Computed values

rutile GeO2, yttrium on the germanium site, charge +1, spin 1, about C2v symmetry, nucleus: Ge with 6 O at 1.83 to 1.98 Å, 1.98 Å from the atom with the most spin, mean of 2 alike
functional: HSE06 hybrid DFT
⁷³Ge quadrupolar coupling constant: 19.1 MHz
nuclear quadrupole coupling asymmetry η: 0.85
atomic spin population (Voronoi partitioning): -0.008 electrons
atomic s spin population ρ_s (PAW sphere): -0.003 electrons
spin-up minus spin-down p occupation in the atom's PAW sphere: -0.007 electrons
atomic d spin population ρ_d (PAW sphere): -0.002 electrons

cubic Y2O3 (space group Ia-3), Ge on Y's site next to Ge on Y's site, charge -1, spin 1/2, on the Y site with 6 O at a mean 2.28 Å and the Y site with 6 O at a mean 2.28 Å, about C1 symmetry, nucleus: Ge with 3 O at 1.92 to 2.03 Å, part of the defect, 3.73 Å from the atom with the most spin
functional: PBEsol on HSE06 geometries
remark: this charge is never the stable one
⁷³Ge quadrupolar coupling constant: 53.7 MHz
atomic spin population (Voronoi partitioning): 0.002 electrons

AlN, pair made of germanium on the aluminum site and silicon on the aluminum site, charge +1, spin 1/2, about Cs symmetry, nucleus: Ge with 4 N at 1.93 to 2.24 Å, part of the defect and with the most spin
functional: DD-PBE0 on HSE06 geometries
remark: this charge is never the stable one
⁷³Ge quadrupolar coupling constant: 18.8 MHz
atomic spin population (Voronoi partitioning): 0.314 electrons